First-principles data

Cr$_{3}$Si/Si(001) Schottky junction, with segregated Pt | r2SCAN meta-GGA | interfacial energy γ 1.45 J m⁻²
Ir/CdZnTe$_{2}$(001) Schottky junction | r2SCAN meta-GGA | interfacial energy γ 1.33 J m⁻²
TiSi/Si(110) Schottky junction, with segregated H | r2SCAN meta-GGA | interfacial energy γ 1.33 J m⁻²
PdZn/AlN(10$\bar{1}$0) Schottky junction | r2SCAN meta-GGA | interfacial energy γ 2.26 J m⁻²
PdSb/β-Ga$_{2}$O$_{3}$(100) Schottky junction | r2SCAN meta-GGA | interfacial energy γ 1.26 J m⁻²
HfGa$_{3}$/AlGaN$_{2}$(000$\bar{1}$) Schottky junction | r2SCAN meta-GGA | interfacial energy γ 0.46 J m⁻²
TaSi$_{2}$/Si(001) Schottky junction, with segregated Hf | r2SCAN meta-GGA | interfacial energy γ 1.24 J m⁻²
ScSi/GaAs(001) Schottky junction | r2SCAN meta-GGA | interfacial energy γ 0.16 J m⁻²